Calculated properties

formula	space group	system	method	average volume per atom [Å³/atom]
Sc₃Sb₂Se	Immm	uniaxially strained by -2.4% along [100]	r2SCAN	23.5